- Ca2BiF [P21/c], n-type carriers: r2SCAN with spin–orbit coupling (remark: The undoped crystal's own electrons and holes change the coefficient by 10 μV/K or more up to 10¹⁸ per cm³ at 900 K, and the second set's often at heavier doping and lower temperature too. Those values hang on the gap, and on giving electrons and holes the same relaxation time. r2SCAN usually makes a gap too narrow) S (300 K, doping 1e+18 cm⁻³) -466 uV/K, S (300 K, doping 1e+19 cm⁻³) -274 uV/K, S (300 K, doping 1e+20 cm⁻³) -121 uV/K, S (300 K, doping 1e+21 cm⁻³) -57 uV/K
- YAB (yttrium aluminum borate) [R32], n-type carriers: r2SCAN with spin–orbit coupling S (300 K, doping 1e+18 cm⁻³) -724 uV/K, S (300 K, doping 1e+19 cm⁻³) -526 uV/K, S (300 K, doping 1e+20 cm⁻³) -328 uV/K, S (300 K, doping 1e+21 cm⁻³) -136 uV/K
- InTaO4 [Cmmm], holes: r2SCAN with spin–orbit coupling S (300 K, doping 1e+18 cm⁻³) 581 uV/K, S (300 K, doping 1e+19 cm⁻³) 384 uV/K, S (300 K, doping 1e+20 cm⁻³) 196 uV/K, S (300 K, doping 1e+21 cm⁻³) 64 uV/K
- TiGeO4 [I-4m2], n-type carriers: HSE06 with spin–orbit coupling S (300 K, doping 1e+18 cm⁻³) -612 uV/K, S (300 K, doping 1e+19 cm⁻³) -414 uV/K, S (300 K, doping 1e+20 cm⁻³) -216 uV/K, S (300 K, doping 1e+21 cm⁻³) -46 uV/K